Crystal  Space group  System  observed  Theory  Calculated band gap [eV]
Al3NPSb  Cm  (010) surface, 5.4 Å film  -  r2SCAN meta-GGA  0.65
MgSiN2  R-3m  (11-20) surface, 5.7 Å film  bulk MgSiN2 (Pna21): band gap 5.6 eV (X-ray emission and absorption)  r2SCAN meta-GGA  2.73
NiPt  P-6m2  (11-20) surface, 6.8 Å film  bulk Pt0.5Ni0.5 (alloy, disordered fcc, Fm-3m): band gap 0 eV (a metal, no gap)  DFT (PBE)  0.00
O6Si2Ti  C2, No. 5  -  -  HSE06 hybrid DFT  5.91